## β-(Al₀.₃₇₅Ga₀.₆₂₅)₂O₃/β-(Al₀.₂₅Ga₀.₇₅)₂O₃ heterostructure, strained to β-AlGaO₃ (001)
a dielectric-dependent hybrid with spin–orbit coupling results
remark: this method failed a lab check: barrier for holes
valence band offset E_v(first layer) − E_v(second layer): -0.093 eV

## LaCd(100) on ZrCoBi(100)
r2SCAN+rVV10 results
remark: this method failed a lab check: work of separation
work of interfacial separation: 2.32 J m-2

## O incorporated on the P sublattice at the In₀.₅Al₀.₅P-on-In₀.₅Ga₀.₅P(001) interface, 1.55×10¹⁴ per cm²
HSE06 results
substitutional impurity energy on the phosphorus site in the bulk region of In₀.₅Ga₀.₅P, referenced to the principal interface site: 0.89 eV
site energy when replacing phosphorus in the second atomic layer of In₀.₅Al₀.₅P, with the main interface site taken as zero: 0.00 eV
substitutional impurity energy on the phosphorus site in the bulk region of In₀.₅Al₀.₅P, referenced to the principal interface site: 0.01 eV

## Ca(100) on SnO(001)
r2SCAN+rVV10 results
shortest film–substrate distance: 3.64 angstrom
interface dipole potential step ΔV: -1.26 eV

## AgI (silver(I) iodide) [F4̄3m]
HSE06 results
calculated SOC-corrected band gap: 2.28 eV
experiment: band gap = 2.8 eV (zincblende)

## Lu₃Si₅/Si(100)
r2SCAN results
interface energy per unit area: 0.83 J m-2

## F-43m GaP(110) on Pbca HfO2(010)
r2SCAN+rVV10 results
work of interfacial separation: 1.52 J m-2
shortest film–substrate distance: 1.92 angstrom
interface dipole potential step ΔV: 0.50 eV

## Ge(110)/ZnSnP₂(110) heterojunction
HSE06 results
remark: not checked against measurements
valence band offset E_v(film) − E_v(substrate): 0.86 eV
conduction band offset E_c(film) − E_c(substrate): -0.15 eV

## crystalline Ti₃ZrN₄/HfO₂ interface, interfacial oxygen 2 nm⁻²
r2SCAN results
remark: a learned potential made the glass; this method failed its lab check
effective work function of the metal on the dielectric: 4.182 eV

## InSbS₃(001) on K₂Te(111)
r2SCAN+rVV10 results
work of interfacial separation: 0.20 J m-2
shortest film–substrate distance: 3.15 angstrom
interface dipole potential step ΔV: 0.86 eV

## ZnGa₂Se₄(100)/AlAs(100) heterojunction
r2SCAN+rVV10 with HSE06 band edges results
valence band offset E_v(film) − E_v(substrate): -0.31 eV
conduction band offset E_c(film) − E_c(substrate): 0.14 eV

## Pm-3m HoTl(100) on Fm-3m Pd(100)
r2SCAN+rVV10 results
work of interfacial separation: 4.75 J m-2
shortest film–substrate distance: 2.41 angstrom
V_CPD: -1.64 eV